Calculated properties

## reaction Rh(EtCp)(CO)2* + O* → Rh(cyclo[C(CHCH3)CHCHCHCH])(CO)2* + OH* on Rh(111) precovered with 7.6 O per nm², surface cell area 1.57 nm²
RPBE//rev-vdW-DF2 results
remark: the layer has a lower arrangement that the search missed; the layer rearranges into a higher form than its reference, and a lower one may exist; the search may have missed a lower arrangement of the layer; the clean surface's cell may differ in width
transition-state energy relative to that on the clean surface, both referenced to the gas phase: 2.00 eV

## reaction Mo(CH2CHCH2)Cp(CO)2* + O* → Mo(cyclo[CCHCHCHCH])(CH2CHCH2)(CO)2* + OH* on Mo(110) precovered with 4.6 O per nm², surface cell area 1.75 nm²
RPBE//rev-vdW-DF2 results
remark: the barrier may be too high, as the path starts above the reactants' lowest state; the clean surface's cell may differ in width
transition-state energy relative to that on the clean surface, both referenced to the gas phase: 1.46 eV

## reaction Ru(CH2CHCH2)2(cod)* → Ru(CH2CHCH2)(cod)* + CH2CHCH2* on Ru(0001) precovered with 7.5 NH per nm², 1.59 nm² cell, cod: 1,5-cyclooctadiene
rev-vdW-DF2 results
remark: this method missed its lab check on clean surfaces' barriers; the layer has a lower arrangement that the search missed; it binds differently on the clean surface; the clean surface's value is doubtful
transition-state energy relative to that on the clean surface, both referenced to the gas phase: 1.54 eV

## surface reaction SiH₂I₂_ad → SiH₂I_ad + I_ad on Si-terminated CoSi₂(111) in the presence of 5.4 coadsorbed Co per nm², surface cell area 1.12 nm²
rev-vdW-DF2 results
remark: this method missed its lab check on clean surfaces' barriers; the saddle has no imaginary mode on a rigid slab; the barrier may be too low, as DFT didn't follow the whole path; an earlier saddle may be higher; it binds differently on the clean surface
transition-state energy relative to that on the clean surface, both referenced to the gas phase: -2.51 eV

## SiH₄* → SiH₃* + H* on Ni/Si-terminated NiSi(111) with 8.6 preadsorbed CO per nm², surface cell area 1.16 nm²
RPBE//rev-vdW-DF2 results
remark: the surface itself rearranges; the layer rearranges into a higher form than its reference, and a lower one may exist; the barrier may be too low, as DFT didn't follow the whole path; the clean surface's value is doubtful; it binds differently on the clean surface
transition-state energy relative to that on the clean surface, both referenced to the gas phase: 1.53 eV

## bond scission in Ru(CO)₄* giving Ru(CO)₃* and CO* on the Al-terminated (100) facet of RuAl bearing 14.9 Al adatoms per nm², surface cell area 1.07 nm²
RPBE//rev-vdW-DF2 results
remark: the layer is metastable; the clean surface's value is doubtful; the top lies below the separated reactants or products
transition-state energy relative to that on the clean surface, both referenced to the gas phase: 0.49 eV